First-principles data

Within PBE0@PBE, a 2D form of SnGeBi4Te8 (Cm) (1-layer) is found to have a calculated band gap of 1.08 eV.